DFT results

Sc4ZrAu5 (P4/m), gap: HSE06, wavelength: 248, period: 100, width: 30, height: 150 by Meep, on r²SCAN => extinction ratio of the wire-grid polariser at a wavelength of 248 nm 34.1 dB, wire grid polarizer transmission (248 nm) 44 %
NbW2B3 (Cmcm) by Meep, on r²SCAN+D4 => extinction ratio of the wire-grid polariser at a wavelength of 248 nm 38.4 dB, wire grid polarizer transmission (248 nm) 42 %
OsRuReB6 (Pmn21, No. 31) by Meep, on r²SCAN => extinction ratio of the wire-grid polariser at a wavelength of 248 nm 40.3 dB, wire grid polarizer transmission (248 nm) 40 %
TaLiN2 (I-42d, No. 122) by Meep, on r²SCAN with the gap of HSE06 => extinction ratio of the wire-grid polariser at a wavelength of 248 nm 24.4 dB, wire grid polarizer transmission (248 nm) 42 %
W8Cr3Fe3N16 (R-3m, No. 166), gap: HSE06, wavelength: 248, period: 100, width: 30, height: 150 by Meep, on r²SCAN => extinction ratio of the wire-grid polariser at a wavelength of 248 nm 42.2 dB, wire grid polarizer transmission (248 nm) 40 %
Bi2Th2O6Se (I4/mmm) by Meep, on r²SCAN with the gap of HSE06 => extinction ratio of the wire-grid polariser at a wavelength of 248 nm 46.3 dB, wire grid polarizer transmission (248 nm) 42 %
V2Ti3O11 (C2/c, No. 15) by Meep, on r²SCAN+U with the gap of HSE06 => extinction ratio of the wire-grid polariser at a wavelength of 248 nm 45.1 dB, wire grid polarizer transmission (248 nm) 38 %
CuBiO2 (P21/m, No. 11) by Meep, on r²SCAN with the gap of HSE06 => extinction ratio of the wire-grid polariser at a wavelength of 248 nm 28.7 dB, wire grid polarizer transmission (248 nm) 47 %
YLaSrSe4 (I212121, No. 24) by Meep, on r²SCAN with the gap of HSE06 => extinction ratio of the wire-grid polariser at a wavelength of 248 nm 44.9 dB, wire grid polarizer transmission (248 nm) 40 %
Ta4BaK3O12 (Im-3m, No. 229) by Meep, on r²SCAN => extinction ratio of the wire-grid polariser at a wavelength of 248 nm 18.8 dB, wire grid polarizer transmission (248 nm) 55 %
BiLa2NaSe2 (P-3m1, No. 164) by Meep, on r²SCAN with the gap of HSE06 => extinction ratio of the wire-grid polariser at a wavelength of 248 nm 35.8 dB, wire grid polarizer transmission (248 nm) 44 %
Ca3Y3Bi2Se4 (P-3m1) by Meep, on r²SCAN => extinction ratio of the wire-grid polariser at a wavelength of 248 nm 36.5 dB, wire grid polarizer transmission (248 nm) 44 %
Sr3PbMg2Mo2O12 (P42/n), gap: HSE06, wavelength: 248, period: 100, width: 30, height: 150 by Meep, on PBEsol with the gap of HSE06 => extinction ratio of the wire-grid polariser at a wavelength of 248 nm 20.4 dB, wire grid polarizer transmission (248 nm) 45 %
Sc2CO (R-3m, No. 166) by Meep, on r²SCAN => extinction ratio of the wire-grid polariser at a wavelength of 248 nm 37.1 dB, wire grid polarizer transmission (248 nm) 43 %
NiLaP2 (Pnma, No. 62) by Meep, on r²SCAN => extinction ratio of the wire-grid polariser at a wavelength of 248 nm 31.2 dB, wire grid polarizer transmission (248 nm) 44 %
Cd2Nb2O7 (Fd-3m) by Meep, on r²SCAN with the gap of HSE06 => extinction ratio of the wire-grid polariser at a wavelength of 248 nm 37.6 dB, wire grid polarizer transmission (248 nm) 23 %